{"formula": "AsS2", "sg": "P21, monoclinic", "case": "H_i center", "xc": "HSE06", "remark": "further charges may be stable", "E(+/-) - E_VBM [eV]": 1.42, "E_CBM - E(+/-) [eV]": 0.64}
{"formula": "ZnIn2Te3Se", "sg": "P1", "case": "(001) surface, ending in half a plane of In over Te, from the bulk band edges", "xc": "r2SCAN+rVV10", "ionization potential (IP) [eV]": 5.40}
{"formula": "fcc samarium", "case": "(110) slab, a half-occupied layer of Sm termination above Sm", "xc": "r²SCAN", "surface energy per unit area [J/m²]": 1.00}
{"formula": "GaAlTe3", "sg": "Cc", "case": "Mg on Ga's site, in the growth that favours it most", "xc": "r2SCAN+rVV10 with HSE06 band edges", "defect formation energy with EF halfway between the VBM and CBM [eV]": 0.36}